Within N12, a substitutional strontium impurity at the barium site (6-fold site) in Ba4RhO6 (I4/mmm, #139) (on 1 of 12 sublattice sites) (remark: doubtful: it includes the strain energy of another functional's geometry) is found to have an energy of substitution of -0.06 eV.
A substitutional tin impurity at the arsenic site (5-fold site) in ordered BaAg2Sb0.5As1.5 (C222, #21) (on 1 of 9 sublattice sites) was studied in SevenNet-0 (machine-learned potential), where its energy of substitution equals 0.19 eV.
Within r2SCAN meta-GGA, a substitutional nickel impurity at the chromium site (next to 8 Cr) in V3Cr5 (Im-3m, #229) (on 1 of 20 sublattice sites) is found to have an energy of substitution of 0.46 eV.
A substitutional sodium impurity at the nickel site in Ni2In3 (P-3m1, #164) (on 1 of 12 sublattice sites) was studied in HSE06 hybrid DFT, where its energy of substitution equals 1.81 eV.
A substitutional bismuth impurity at the silicon site (next to 5 Si, 4 Ta and 1 W) in TaWSi4 (C2/m, #12) (on 1 of 24 sublattice sites) was studied in TM (remark: doubtful: it includes the strain energy of another functional's geometry), where its energy of substitution equals 3.45 eV.
A substitutional rhodium impurity at the platinum site in sudovikovite (platinum diselenide) (on 1 of 9 sublattice sites) was studied in rev-vdW-DF2, where its energy of substitution equals -0.30 eV.
Within HSE06 hybrid DFT, S substituting for Te in Ba2GeTe2F2 (P-4m2) (1 in 8) (remark: doubtful: it includes the strain energy of another functional's geometry) is found to have an energy of substitution of -0.14 eV.
Within r2SCAN meta-GGA, Se substituting for Sb (site 3 of 4) in InAl5As2Sb4 (P3m1) (1 in 12) (remark: doubtful) is found to have an energy of substitution of -0.08 eV.
A substitutional indium impurity at the magnesium site in Mg4LaY (F-43m, #216) (on 1 of 32 sublattice sites) was studied in MS1, where its energy of substitution equals -1.03 eV.
A substitutional sodium impurity at the aluminum site (site 2 of 3) in FeAl6 (Cmcm, #63) (on 1 of 24 sublattice sites) was studied in vdW-DF-C09 (remark: doubtful: it includes the strain energy of another functional's geometry), where its energy of substitution equals 1.25 eV.
A substitutional zinc impurity at the gallium site (site 3 of 3) in ordered Ga0.75Al0.25As0.5Sb0.5 (Pm, #6) (on 1 of 12 sublattice sites) was studied in DFT-LDA (remark: doubtful: it includes the strain energy of another functional's geometry), where its energy of substitution equals 0.49 eV.
Within optB86b-vdW, a substitutional lead impurity at the gallium site (next to 2 As and 2 Sb) in ordered GaAs0.25Sb0.75 (P-4m2, #115) (on 1 of 16 sublattice sites) (remark: doubtful: it includes the strain energy of another functional's geometry) is found to have an energy of substitution of 1.09 eV.
A substitutional phosphorus impurity at the sulfur site (site 2 of 6) in Mo3SnS6Se2 (P3m1, #156) (on 1 of 18 sublattice sites) was studied in PET-OMAD-S (machine-learned potential) (remark: doubtful: it includes the strain energy of another functional's geometry), where its energy of substitution equals 1.37 eV.
Within vdW-DF-cx, a substitutional indium impurity at the cadmium site in K2CaCdSb2 (P-4m2, #115) (on 1 of 4 sublattice sites) (remark: doubtful: it includes the strain energy of another functional's geometry) is found to have an energy of substitution of 0.51 eV.
Within SOGGA, Br substituting for S (site 1 of 3) in BeLa3LuS7 (P63) (1 in 14) is found to have an energy of substitution of 0.28 eV.
Within HSE06 hybrid DFT, a substitutional tantalum impurity at the titanium site in Zr2TiGa2 (C2/m, #12) (on 1 of 7 sublattice sites) is found to have an energy of substitution of 0.46 eV.
A substitutional zirconium impurity at the titanium site in TiV5W2 (I4/mmm, #139) (on 1 of 4 sublattice sites) was studied in r2SCAN meta-GGA, where its energy of substitution equals 0.83 eV.
Within SevenNet-0+D3(BJ) (machine-learned potential), Sb substituting for S (site 5 of 6) in anorpiment (As2S3) (P-1) (1 in 24) is found to have an energy of substitution of 0.79 eV.
A substitutional lithium impurity at the silver site (5-fold site) in La2Ag3InAl4 (P-4m2, #115) (on 1 of 12 sublattice sites) was studied in r2SCAN meta-GGA, where its energy of substitution equals 0.76 eV.
Within MS-B86bl, a substitutional potassium impurity at the barium site (6-fold site) in Ba2Ca2PBiO (I4mm, #107) (on 1 of 10 sublattice sites) (remark: doubtful: it includes the strain energy of another functional's geometry) is found to have an energy of substitution of 1.67 eV.
A substitutional yttrium impurity at the niobium site in lithium orthoniobate (I-43m, #217) (on 1 of 4 sublattice sites) was studied in SevenNet-0+D3(BJ) (machine-learned potential), where its energy of substitution equals 3.52 eV.
Within r2SCAN meta-GGA, a substitutional indium impurity at the germanium site (3-fold site) in ZrGe2N4 (R3m, #160) (on 1 of 8 sublattice sites) is found to have an energy of substitution of 1.11 eV.
Within PET-MAD-S 1.6 (machine-learned potential), Cl substituting for Se (site 3 of 3) in Ta2Se3Te (P-6m2) (1 in 18) (remark: doubtful: it includes the strain energy of another functional's geometry) is found to have an energy of substitution of -0.75 eV.
As substituting for Se in Cd2SnS2Se (P3m1) (1 in 4) was studied in HSE06 hybrid DFT (remark: doubtful: it includes the strain energy of another functional's geometry), where its energy of substitution equals 1.27 eV.
A substitutional antimony impurity at the magnesium site (site 2 of 2) in ordered Mg0.75Cd0.125Zn0.125O (Cmmm, #65) (on 1 of 12 sublattice sites) was studied in PET-OMat-S (machine-learned potential), where its energy of substitution equals 6.54 eV.
A substitutional fluorine impurity at the oxygen site (site 1 of 2) in Nb4O5 (P4_2/nmc, #137) (on 1 of 20 sublattice sites) was studied in SevenNet-0 (machine-learned potential), where its energy of substitution equals 0.05 eV.
A substitutional lanthanum impurity at the titanium site in titanium dioxide-II (on 1 of 8 sublattice sites) was studied in DFT (PBEsol), where its energy of substitution equals 2.53 eV.
A substitutional titanium impurity at the vanadium site in TaVGe (P-62m, #189) (on 1 of 9 sublattice sites) was studied in DFT (PBEsol), where its energy of substitution equals -0.29 eV.
Within r2SCAN meta-GGA, V substituting for Mo in TiMoAlN (P63mc) (1 in 8) is found to have an energy of substitution of -1.25 eV.
A substitutional nickel impurity at the silver site in Au3Ag2In3 (P6_3/mcm, #193) (on 1 of 8 sublattice sites) was studied in r2SCAN meta-GGA, where its energy of substitution equals 0.66 eV.
La substituting for Ta in 2H-TaSe2 (P63/mmc) (1 in 8) was studied in HSE06+D3(BJ), where its energy of substitution equals 0.14 eV.
A substitutional yttrium impurity at the barium site in BaHOI (Pnma, #62) (on 1 of 8 sublattice sites) was studied in r2SCAN+D3(BJ)-ATM, where its energy of substitution equals 1.77 eV.